Computed values

With r2SCAN ΔSCF on r2SCAN+rVV10 geometries, we obtain for an N atom (in C6H16NSi; bonded to 2 C and Si, and to Al of the surface) of the adsorbed product of the step SiH3* → SiH2* + H* (earlier: SiH3(NiPr2) dissociates at its bond to NiPr2) on bare α-Al2O3(0001) (coverage 0.73 per nm²) (remark: its lab check passed, but had no case like this; the product may have lower forms) a core-level N 1s binding energy (from the vacuum level of the adsorbate-free surface, calibrated to one measured line) of 403.01 eV.
With r2SCAN ΔSCF on r2SCAN+rVV10 geometries, we obtain for a surface N atom (bonded to 3 Si; 2.0 Å below the adsorbate-free surface's top heavy atom; N-Si 1.76 to 1.77 Å) beside intact adsorbed O3 on pristine β-Si3N4(10-10) (surface coverage 0.76 nm⁻²) (remark: its lab check passed, but had no case like this; a bond of the surface opens) a core-level N 1s binding energy (from the vacuum level of the adsorbate-free surface, calibrated to one measured line) of 403.56 eV, a core-level N 1s binding-energy shift (relative to the substrate's own line) of 0.05 eV, an initial-state part of the N 1s shift (relative to the substrate's own line) of 0.24 eV and a final-state (screening) part of the N 1s shift (relative to the substrate's own line) of -0.19 eV.